{"formula": "Ba2LuAsO6", "sg": "Fm-3m", "xc": "PET-OMat-S (machine-learned potential)", "bulk elastic modulus [GPa]": 141}
{"formula": "Cd7S2Se3Te2", "sg": "R3m", "xc": "PET-MAD-S 1.6+D3(BJ) (machine-learned potential)", "bulk elastic modulus [GPa]": 49}
{"formula": "ZrNb2Te6 (zirconium niobium telluride)", "sg": "P-31m", "xc": "r²SCAN+rVV10", "bulk elastic modulus [GPa]": 34}
{"formula": "InBiSnS (indium bismuth tin sulfide)", "sg": "R3m", "xc": "PET-OMat-S (machine-learned potential)", "bulk elastic modulus [GPa]": 24}
{"formula": "Ca2AgAs (calcium silver arsenide)", "sg": "Fm-3m", "xc": "BEEF-vdW", "bulk elastic modulus [GPa]": 40}
{"formula": "Mg2Hg4Se5Te", "sg": "P3m1", "xc": "PBEsol", "bulk elastic modulus [GPa]": 47}
{"formula": "RuO2", "sg": "Pa-3", "xc": "PBEsol", "bulk elastic modulus [GPa]": 315, "observed": "bulk modulus = 399 GPa (cubic Pa-3)"}
{"formula": "MgPb2S2Se", "sg": "I4/mmm", "xc": "PBEsol", "bulk elastic modulus [GPa]": 56}
{"formula": "FePt4Ni4 intermetallic", "sg": "I4/mmm", "xc": "r2SCAN", "bulk elastic modulus [GPa]": 233}
{"formula": "Sc3Ru2Pt", "sg": "P4/mmm", "xc": "PBEsol", "bulk elastic modulus [GPa]": 158}
{"formula": "La2AuSi", "sg": "Pmmm", "xc": "MACE-MPA-0 (machine-learned potential)", "remark": "doubtful: it relaxed to a cell whose proportions differ from the given one's by over 8%", "bulk elastic modulus [GPa]": 62}
{"formula": "TiGeSn2S4Se4", "sg": "P1", "xc": "rVV10", "remark": "doubtful: it relaxed to a cell whose proportions differ from the given one's by over 8%", "bulk elastic modulus [GPa]": 32}
{"formula": "NaCaAlH6 (sodium calcium aluminum hydride)", "sg": "F-43m", "xc": "PET-OMAD-S+D3(BJ) (machine-learned potential)", "bulk elastic modulus [GPa]": 50}
{"formula": "SnNbGe2 (tin niobium germanide)", "sg": "Pmc21", "xc": "HSE06", "bulk elastic modulus [GPa]": 112}
{"formula": "NiB4 (nickel boride)", "sg": "R-3m", "xc": "MACE-MPA-0 (machine-learned potential)", "bulk elastic modulus [GPa]": 225}
{"formula": "Zn2SeTe", "sg": "P4/mmm", "xc": "PBEsol", "bulk elastic modulus [GPa]": 72}